Calculated properties

| Crystal | System | Theory | Remark | Energy change on moving the solute from a substitutional site in bulk Mo to the segregation site [eV] |
|---|---|---|---|---|
| Si segregated at the Σ9 (221)[11̄0] symmetric tilt grain boundary in bcc Mo | solute replacing Mo at 0.8 Å from the GB plane, coverage of 1 atom per 0.89 nm² | r²SCAN | this method missed its lab check | -0.70 |